Simulation summary

Q: What does PBEsol+SOC give for L1₂-ordered Pd3Ag (remark: doubtful)?
A: The mean Fermi velocity is 3.068 10⁵ m/s.

Q: What does r2SCAN+SOC give for AgLa2Y [I-4m2]?
A: The mean Fermi velocity is 2.610 10⁵ m/s.

Q: What does DFT (LDA) give for FePdPt2 [P4/mmm] (uniaxially strained by +0.75% along [110]) (remark: doubtful)?
A: The mean Fermi velocity is 2.569 10⁵ m/s and the spin polarisation near the Fermi level is -46.97 %.

Q: What does DFT (r2SCAN) give for SnCdS2 [P3m1] (in the unit cell of SnHgS2) (remark: doubtful)?
A: The mean Fermi velocity is 3.696 10⁵ m/s.

Task: estimate the HISS result for MgWPt2 [P4/mmm] (remark: doubtful).
Answer: mean Fermi velocity 6.773 10⁵ m/s

Task: estimate the DFT (r2SCAN) result for KAs [Cmcm] (remark: doubtful).
Answer: mean Fermi velocity 5.052 10⁵ m/s

Q: What does hybrid DFT (HSE06) give for RuPtGa2 [Fm-3m] (remark: doubtful)?
A: The mean Fermi velocity is 5.277 10⁵ m/s.

Q: What does hybrid DFT (HSE06) give for WMoNi2 [Pm] (remark: doubtful)?
A: The mean Fermi velocity is 4.035 10⁵ m/s.